orthorhombic La2 Mo1 N3 (Immm, #71) | r²SCAN | reflectivity for light of wavelength 450 nm: 32 % | reflectivity for light of wavelength 550 nm: 39 % | reflectivity for light of wavelength 633 nm: 47 % | reflectivity for light of wavelength 650 nm: 47 %
orthorhombic Rh1 Sn1 Y1 (Pnma, #62) | r²SCAN | interband imaginary permittivity ε″ at 0.5 eV: 53 | interband imaginary permittivity ε″ at 0.75 eV: 49 | interband imaginary permittivity ε″ at 1 eV: 31 | interband imaginary permittivity ε″ at 1.25 eV: 18 | interband imaginary permittivity ε″ at 1.5 eV: 13 | interband imaginary permittivity ε″ at 2 eV: 13
tetragonal O4 Pb1 Zr1 (I41md, #109) | r²SCAN | electron band mass: 0.31 m_0
monoclinic P14 Sr3 (P21/c, #14) | r2SCAN shifted to the HSE06 gap | refractive index for 589 nm light polarised parallel to the b-axis: 3.08 | index of refraction at 589 nm for light polarized 6° from the c-axis: 3.08 | refractive index nearly perpendicular to (100) at a wavelength of 589 nm: 3.24
orthorhombic Al6 B2 Fe1 Mg1 O18 Si2 (Pmc21, #26) | HSE06 | calculated minimum direct energy gap: 3.88 eV
tetragonal Cu1 Ir1 La2 (P4/mmm, #123) | r²SCAN | interband imaginary permittivity ε″ at 0.5 eV: 48 | interband imaginary permittivity ε″ at 0.75 eV: 44 | interband imaginary permittivity ε″ at 1 eV: 22 | interband imaginary permittivity ε″ at 1.25 eV: 16 | interband imaginary permittivity ε″ at 1.5 eV: 12 | interband imaginary permittivity ε″ at 2 eV: 20
cubic La12 Ni6 Te1 (Im-3, #204) | r²SCAN | electronic DOS at the Fermi energy: 1.25 per eV per atom
orthorhombic Ag1 Te1 Y2 (Cmcm, #63) | r2SCAN+rVV10 | interband imaginary permittivity ε″ at 3 eV: 6.3 | interband imaginary permittivity ε″ at 5 eV: 7.1